First-principles data

compound & symmetry & case & functional & remark & result \\
\hline
MgZnTe2 & I-42d & - & HISS & - & volume 31.0 Å³/atom \\
La$_3$TeS$_2$ & No. 164 & - & r2SCAN+SOC & - & density of states within about 0.2 eV of the Fermi energy 0.578 states/eV per atom \\
YScAu$_2$Ge$_2$ & No. 156 & (0001)-plane biaxial strain: +1.6% & DFT-r2SCAN & without LO-TO splitting & highest optical phonon frequency at Γ 231 cm-1 \\
CaAu2AgZn2 & P-3m1 & - & MACE-MPA-0 (machine-learned potential) & without LO-TO splitting & highest optical phonon frequency at Γ 155 cm-1 \\
ordered Mg$_{0.4}$Hg$_{0.4}$Zn$_{0.2}$S & No. 160 & (11$\bar{2}$0) biaxial strain, ε$_∥$ = -2.25%, ε$_⊥$ = 0 & DFT-PBEsol & - & strain energy 10.52 meV atom⁻¹; average in-plane stress (tensile positive) -3.398 GPa \\
FrCs3I4 & Cmmm & on the lattice of FrCs3Br4 & DFT-PBEsol & - & average electronic part of the relative permittivity 3.280; zero-frequency electronic refractive index (directional average) 1.811 \\
AgNi & Pm-3m & - & DFT-r2SCAN & without LO-TO splitting & highest optical phonon frequency at Γ 217 cm-1 \\
LaScRu & P4/nmm & - & PET-MAD-S 1.6 (machine-learned potential) & doubtful: it relaxed to a cell whose proportions differ from the given one's by over 8%; without LO-TO splitting & highest optical phonon frequency at Γ 222 cm-1 \\
wurtzite cadmium sulfide & - & (0001) biaxial strain, ε$_∥$ = +4.5%, ε$_⊥$ = 0 & PET-MAD-S 1.6+D3(BJ) (machine-learned potential) & - & strain energy 41.21 meV atom⁻¹; average in-plane stress (tensile positive) 5.354 GPa \\
GaB$_3$N$_4$ & No. 6 & - & DFT-r2SCAN & without LO-TO splitting & highest optical phonon frequency at Γ 1242 cm-1 \\
ScInS$_2$ & No. 194 & (0001)-plane biaxial strain: -1.5% & DFT-HSE06 & - & volume 22.1 Å³/atom \\
HfZr2Pd & P4/mmm & - & DFT-PBEsol & - & density of states within about 0.2 eV of the Fermi energy 0.858 states/eV per atom; average Fermi velocity 3.442 10⁵ m/s; G$_{VRH}$ 49.52 GPa; aggregate Young's modulus Y (VRH) 131.4 GPa; C$_{11}$ 201.3 GPa; C$_{12}$ 77.90 GPa \\
ordered Cs$_3$Au$_2$Br$_{0.5}$Cl$_{0.5}$ & No. 139 & - & PET-MAD-S 1.6 (machine-learned potential) & - & polycrystalline transverse sound velocity 1.149 km s⁻¹; Θ$_D$ (elastic) 112.5 K \\
B$_3$P$_2$Sb & No. 156 & (0001)-plane biaxial strain: +0.75% & WC & - & computed E$_g$^dir 1.542 eV \\
Mg$_3$GeN & No. 221 & - & DFT-HSE06 & - & formation energy -0.42 eV atom⁻¹ \\
ordered AgGe$_{0.5}$Si$_{0.5}$S$_2$ & No. 42 & - & DFT-PBEsol & - & formation energy -0.34 eV atom⁻¹ \\